* SrMgP2O7 (C2, #5): LDA (remark: doubtful: it includes the strain energy of another functional's geometry) excess enthalpy over a mechanical mixture of C2/m Sr2P2O7 and C2/m Mg2P2O7 7.839 meV per atom
* La4Cs4Se3STe4 (R3m, #160): r²SCAN directional harmonic mean hole mass ⟨1/m_h*⟩⁻¹ 0.641 m0, excess enthalpy over a mechanical mixture of R3m LaCsSeTe and R3m LaCsSTe 0.972 meV per atom
* Y4ScP5 (I4/m, #87), neutral P monovacancy (V(P)) (next to 2 Sc and 4 Y), calculated in a cell of 30 atoms: r²SCAN mean outward relaxation of the nearest neighbours around the defect 0.090 Å, maximum atomic displacement in the host lattice 0.200 Å
* Al4Te5S (Cm): GGA-PBEsol effective mass of electrons 0.32 m0
* Ta2Mo5C3N4 (P-6m2, #187): PET-MAD-S 1.6 (machine-learned potential) ΔE_f -0.40 eV/atom
* NbAuAl (P-6m2, #187), Zn atom occupying an Al lattice site (Zn(Al)), 1 of 12 replaced: GGA-PBEsol ΔE_sub 0.54 eV
* AuCu5Sn4 (P1, #1), neutral Cu monovacancy (V(Cu)) (next to 4 Cu and 6 Sn), calculated in a cell of 30 atoms: HSE N(E) within ~0.4 eV of E_F 0.274 states/eV per atom
* SrWO4 (C2/c, #15), Ni atom occupying a W lattice site (Ni(W)), 1 of 4 replaced: r²SCAN total magnetic moment per cell 4 μ_B, maximum spin magnetic moment on a single atom 1.498 μ_B
* RbLiBr2 (Immm, #71), neutral native Li interstitial (Li(i)), calculated in a cell of 40 atoms: HSE calculated largest energy gap near the Fermi level 5.323 eV, calculated ε(lowest unoccupied) − ε(highest occupied) 0.000 eV
* Sn3GeO8 (Pmmm, #47): GGA-PBEsol calculated largest energy gap near the Fermi level 0.712 eV, calculated ε(lowest unoccupied) − ε(highest occupied) 0.712 eV
* AgTeCl2F4 (I4/mmm, #139): HSE (remark: doubtful: it includes the strain energy of another functional's geometry) excess enthalpy over a mechanical mixture of Fm-3m AgTeF6 and Fm-3m AgTeCl6 -11.22 meV per atom
* MgPb4S2Se3 (11-20) (R3m, #160), 6.2 Å thick: HISS+SOC (remark: doubtful: the cells may differ in a second way, such as a distortion that only some of them made, so their differences needn't come from the stated change) calculated electronic band gap 0.96 eV